Computed values

crystal, space group, case, method, remark, result
ferroelectric orthorhombic HfO₂, -, "Sc substituting for Hf complexed with N substituting for O, charge +1, spin 1/2, on the O site with 3 Hf at a mean 2.10 Å, about C1 symmetry, nucleus: O with 4 Hf at 2.12 to 2.29 Å, 2.5 Å from the atom with the most spin", r2SCAN on HSE06 geometries, the electron may be partly the host's own; in a test radical the isotropic part was over 25% off the all-electron value, ¹⁷O isotropic hyperfine coupling constant -7.32 MHz; ¹⁷O anisotropic hfi parameter (A∥ − a)/2 -3.34 MHz
TiN, No. 225, "random distribution of F on the N sublattice, c = 2.9/100 per lattice site, or 6% relative to N sites only, static ions, directional average", LDA + Kubo-Greenwood on PBEsol geometries, -, electrical resistivity in the T → 0 limit 35.1 μΩ·cm; concentration-normalised residual resistivity of the defects 12 μΩ cm per % of sites
CH₂C(O)O* → CHC(O)O* + H* on Rh(100), -, -, harmonic transition-state theory on r2SCAN+rVV10//rev-vdW-DF2, the same calculation in rev-vdW-DF2 missed its lab check on barriers, "lg(k_fwd/s⁻¹) at 200 °C 5.9; lg(k_fwd/s⁻¹) at 300 °C 7.3; lg(k_fwd/s⁻¹) at 400 °C 8.2; 300 °C reverse rate constant per site at unit coverages, log10(k/s⁻¹) 7.3"
perovskite BaZrO3 with 1 Sc for Zr and 1 F for O in 8 formula units, -, "lowest arrangement found, stress-free, space group Pm", HSE06 on r2SCAN+rVV10 geometries, not checked against measurements; its symmetry isn't settled, calculated bandgap energy 4.68 eV